Computed values

compound; case; functional; remark; result
Si atom adsorbed on the surface of a freestanding 1T-PtSe2 monolayer; -; HSE; "the same atoms are lower as another defect; such sites, shapes and spins missed their lab check"; Bader charge on Si (q = -1) 2.11 e
H-covered diamond(111); neutral Si atom on C's site, 0.88 nm² cell; r2SCAN+rVV10; -; "net Bader charge on the Si atom in the outermost atomic layer 2.95 e; Bader charge of the Si atom in the second atomic layer 3.03 e; third-layer Si Bader charge 3.05 e; QTAIM charge of the Si atom in the fourth atomic layer 3.07 e; Bader charge of the Si atom (in the eighth atomic layer) 3.07 e"